Simulation summary

diiron carbide(001) slab (space group Pnnm, No. 58), film 5.6 angstroms in thickness by PBEsol => mean nearest-neighbor separation 1.865 Å, slab thickness between the outermost nuclei 4.284 Å, closest atom–atom distance 1.832 Å
CoNiSi4 (space group P4/mmm), neutral Si vacancy, 24-atom cell, from the pure elements by PBE => defect formation enthalpy ΔH$_f$ 2.01 eV
ordered In$_{0.5}$Ga$_{0.5}$P$_{0.5}$Sb$_{0.5}$(11-20) slab (space group P3m1, No. 156), film 4.2 angstroms in thickness by LDA (remark: doubtful: it includes the strain energy of another functional's geometry) => surface energy per unit area 0.42 J m⁻²
Al$_2$BP$_3$ (space group Pm, No. 6) by PBE => heat of formation -0.35 eV/atom
Co$_3$Cu$_2$(001) slab (space group Immm, No. 71), film 12.6 angstroms in thickness by vdW-DF-cx => average DOS within approximately ±0.2 eV of the Fermi level 1.033 states/eV per atom, spin polarization around the Fermi energy -67.54 %, highest spin magnetic moment among all atomic sites 1.601 μ_B
ordered Mg$_{0.5}$Zn$_{0.25}$Cd$_{0.25}$Te (space group Pm, No. 6) by revPBE => ΔH$_{mix}$ relative to MgCdTe$_2$ (R3m) and MgZnTe$_2$ (R3m) 2.190 meV/atom
Pb2SSe (space group P4/nmm), (100) surface, 8.6 Å film by PBEsol => electron affinity 3.54 eV
Ge$_2$PbSi$_2$Sn (space group Cm, No. 8) by r2SCAN => heat of formation 0.17 eV/atom
HfO$_8$SiSn$_2$ (space group P-1, No. 2) by WC => direction-averaged hole mass m$_h$ (harmonic mean) 2.799 m_e
indium(II) sulfide (space group P6$_3$/mmc, No. 194), two-dimensional crystal, 1 layer thick by PBE => electron affinity 4.22 eV
yttrium(III) fluoride(010) slab (space group Pnma, No. 62), film 6.9 angstroms in thickness by PBE0@PBE => theoretical E$_{gap}$ 10.12 eV
Hf$_2$Se$_5$TeZr, $\mathrm{Zr_{Se}}^{0}$ (site 4 of 5) in a sheet, simulation box of 27 atoms by PBEsol => average DOS within approximately ±0.4 eV of the Fermi level 0.385 states/eV per atom
HfTiSi2O8 (space group I-4m2), neutral Si vacancy (site 1 of 2), 36-atom cell by PBE (remark: doubtful) => total magnetization of the cell 4 μ_B, highest spin magnetic moment among all atomic sites 1.027 μ_B
β-tin elemental silicon, $\mathrm{Mn_{Si}}$, substituted fraction x = 1/32 by SevenNet-l3i5 (machine-learned potential) => substitutional energy -0.09 eV
PtNiSi (space group F-43m) by PBEsol => heat of formation -0.63 eV/atom
Al3PAs2 (space group P3m1), (11-20) surface, 7.9 Å film by vdW-DF-cx => ionization potential 5.40 eV